Computed values

Crystal; Symmetry; Functional; η_Q(La)
orthorhombic Ir2TiZrLa2; Ibam; r²SCAN; 0.08